[CCSD(T)//PBE0-D3(BJ)] the gas-phase reaction OCHCHCO → OCCHCO + H (remark: not checked against measurements): ΔH_r(T = 298 K) = 375.6 kJ/mol
[scalar-relativistic r2SCAN] isolated neutral Cs–Hg diatomic system, lowest electronic state found, the interaction energy over the bare nuclei's repulsion (remark: not checked against measurements): screening function φ(1.5 Å) = 0.00115, screening function φ(1.6 Å) = 0.000854, screening function φ(1.8 Å) = 0.000481, screening function φ(2 Å) = 0.000280, screening function φ(2.2 Å) = 0.000167, screening function φ(2.4 Å) = 0.000102
[r2SCAN-D4/SMD//B3LYP-D4] reaction of GeH₂(SiH₃)–SiH₃ (model compound for SiGe) with HF and the H₃O⁺ ion that cleaves the Ge–Si linkage in water, 3 further explicit waters, etchant at 1 mol/L, its parts already together, direct path with no adduct (remark: this method missed its lab check; the change with temperature is unreliable; ωB97M-V's barriers for Ge and SiGe are far above those from measured etch rates): log10 of the pseudo-first-order Eyring rate constant per bond in s⁻¹ at 80 °C and 1 mol/L preassociated etchant = -24.7
[harmonic transition-state theory on r2SCAN+rVV10//rev-vdW-DF2] CCHCHCHCO* → CHCHCHC* + CO* on Rh(111) (remark: the same calculation in rev-vdW-DF2 missed its lab check on barriers; the slab's lower magnetic state isn't used): log10 of the rate constant of the forward reaction in s⁻¹ at 200 °C = 6.0, log10 of the rate constant of the forward reaction in s⁻¹ at 300 °C = 7.3, log10 of the rate constant of the forward reaction in s⁻¹ at 400 °C = 8.3, log10 of the reverse rate coefficient in s⁻¹ per surface site at 300 °C, for unit coverages of the reacting species = -0.3
[r2SCAN ΔSCF on r2SCAN+rVV10 geometries] clean (100)-oriented TiN surface, C atom (bonded to H and 2 N; C-N 1.33 to 1.35 Å) of intact adsorbed 1,2,4-triazole, coverage 0.86 per nm² (remark: its lab check passed, but had no case like this): binding energy of the C 1s photoemission line (zero at the Fermi level, calibrated using one measured line) = 286.52 eV
[HSE06 on r2SCAN geometries] amorphous InGaZnO4 of low density (4.75 g/cm³), In atom (bonded to 5 O at 2.04 to 2.23 Å) (the lower in coupling of 2 such), defect-free, quenched sample 8 (remark: such values missed their lab check, which had only other elements; a learned potential made the glass): nuclear quadrupole interaction constant C_Q(¹¹⁵In) = -324 MHz
[DD-PBE0 on HSE06 geometries] Si (elemental silicon), Zn-Fe pair (Zn_Si–Feᵢ), charge -1, spin 3/2, about C3v symmetry, nucleus: Si with 3 Si at 2.34 to 2.37 Å, 1 Zn at 2.42 Å and 1 Fe at 2.65 Å, 2.65 Å from the atom with the most spin, mean of 3 alike (remark: the isotropic part lacks core polarization): isotropic part of the ²⁹Si hyperfine tensor = -14.5 MHz, b(²⁹Si) (A∥ = a + 2b) = -2.16 MHz
[r2SCAN+rVV10] lone gallium adatom on suspended monolayer 1H-WSe₂ with a tungsten monovacancy, where it lands from above: Bader partial charge of gallium = 1.10 e, Hirshfeld spin moment of Ga = 0.08 Bohr magnetons, net spin moment = 3 Bohr magnetons, d_min(Ga–Se) = 2.58 Å
[GGA-PBEsol] polar Pca2₁ phase of ZrO₂ with 3.12 cat.% Zn and compensating vacancies on 1.56% of O sites, (001) film at -2% biaxial strain, one quasi-random Zr31ZnO63 cell, single domain, axis 1 the long one and 3 along the polarization as counted from fluorite (remark: not checked against measurements; functionals disagree widely): d33,f along the film normal = -2.20 pm/V
[RPBE on r2SCAN+rVV10 geometries] one K atom on suspended single-layer 1H-MoS₂ with two adjacent S2 double vacancies, each an empty column (remark: the same calculation in r2SCAN+rVV10 missed its lab check): depth of the deepest binding site below the free-atom energy (positive if bound) = 2.54 eV, transition-state energy for penetration relative to the free atom = 3.14 eV, energy at the most stable site relative to an adatom on the pristine sheet = -1.32 eV, relative energy of the pass-through transition state (zero: adatom on pristine sheet) = 4.36 eV
[ωB97M-V//r2SCAN+rVV10] amorphous SiO₂ film surface with an areal OH density of 4.1/nm², reaction [C2H2N3]* + Hf(NMe2)4 → NMe2* + [C2H2N3]Hf(NMe2)3 (Hf(NMe2)4 = tetrakis(dimethylamido)hafnium) at a full inhibitor layer of 1,2,4-triazole (bound by triazole + OH* → C2H2N3* + H2O; 3.4 per nm²), 1.45 nm² cell (remark: not checked against measurements; one patch of a glass that a learned potential made; the slab has a lower form): energy of the adsorbed products relative to the separated reactants = -1.90 eV, overall energy change of reaction from isolated reactants to isolated products = -0.77 eV
[LC-ωPBE-D3(BJ)/SMD//B3LYP-D4] solution-phase reaction HF + Si(OH)₃(CH₂OH) → CH₃OH + SiF(OH)₃ (solvent: water), undissociated molecules at 1 mol/L in pure water, no explicit solvent (remark: checked against only a few measurements; the continuum hydrates HF too weakly): Δ_rG(25 °C) = -147.7 kJ/mol
[HSE06 ΔSCF] Si2N2O on Si(001), mean line of the regular N atoms inside the amorphous Si2N2O in a stack (remark: one small model of the interface): N 1s BE (vs. Si VBM, calibrated to one measured peak) = 397.24 eV
[r2SCAN+rVV10] SiHMe3 adsorbed on β-Si3N4(0001) with 6.0 F and 6.0 NH per nm², coverage 0.67 per nm², intact (remark: not checked against measurements): adsorption energy, negative when adsorption is favourable = -0.56 eV
[optB88-vdW//rev-vdW-DF2] SiH₂OH* dissociation to SiHOH* + H* at the (110) surface of tungsten (remark: the same calculation in rev-vdW-DF2 missed its lab check): barrier height from the adsorbed reactant to the transition state = 0.03 eV
[r2SCAN-D4//ωB97X-D3(BJ)] dissociative attachment (e + CCl → C⁻ + Cl, gas phase) (remark: not checked against measurements): thermochemical threshold at 0 K = 2.82 eV